First-principles data

compound & symmetry & case & theory & remark & result \\
\hline
MnTiF6 & Fm-3m & -1.5% biaxial strain in the (111) plane, other dimensions held & r2SCAN & - & maximum atom-resolved spin moment 4.471 Bohr magnetons \\
PuF3 & P63/mmc & +2.4% uniaxial strain along [11-20] & mBEEF & - & maximum atom-resolved spin moment 5.049 Bohr magnetons \\
Gd2CrO6 (gadolinium chromium oxide) & I-42m & on the lattice of Gd2MoO6 & HSE06 & - & maximum atom-resolved spin moment 6.848 Bohr magnetons \\
RbFeGaF6 (rubidium iron gallium fluoride) & P312 & - & PBEsol & - & maximum atom-resolved spin moment 3.529 Bohr magnetons \\
MnMo7 intermetallic & P4/mmm & - & v2-sregTM & doubtful: the run may have ended in a false, metastable or unconverged electronic or spin state & maximum atom-resolved spin moment 2.286 Bohr magnetons \\
Gd3RuO7 (gadolinium ruthenium oxide) & Cmcm & - & PBEsol & - & maximum atom-resolved spin moment 6.796 Bohr magnetons \\
Eu4PdCuZn2 & P-6m2 & - & rVV10+SOC & - & maximum atom-resolved spin moment 6.581 Bohr magnetons; largest absolute orbital contribution to an atom's magnetic moment 0.323 Bohr magnetons \\
Cu2MnSiSSe3 & Cm & on the lattice of Cu2CdSiSSe3 & LDA & - & maximum atom-resolved spin moment 4.081 Bohr magnetons \\
Sr2CoB2O6 & C2/m & -1.5% biaxial strain in the (001) plane & HSE06 & - & maximum atom-resolved spin moment 2.732 Bohr magnetons \\
Hf2TiO5 (hafnium titanium oxide) & Cmc21 & at 4 GPa & r2SCAN & - & maximum atom-resolved spin moment 1.295 Bohr magnetons \\
Cs2MoOCl5 & I4mm & - & MGGAC & - & maximum atom-resolved spin moment 0.886 Bohr magnetons \\
CoCrRhSe4 (cobalt chromium rhodium selenide) & Cm & spins parallel & AM05 & - & maximum atom-resolved spin moment 2.371 Bohr magnetons \\